Computed values

β-SiC, point defect Mn_Si, net spin moment: 4 μB for charge -1, 5 μB for charge -2; r2SCAN (remark: one charge would lose its carrier to a band); mass-weighted displacement ΔQ between charge states -1 and -2: 0.71 amu^½ Å; largest single-atom relaxation between charge states -1 and -2: 0.06 Å
Si, (C_i–N_Si) defect complex, net spin moment: 1 μB for charge 0, 0 μB for charge -1; HISS; mass-weighted displacement ΔQ between charge states 0 and -1: 1.26 amu^½ Å; largest single-atom relaxation between charge states 0 and -1: 0.19 Å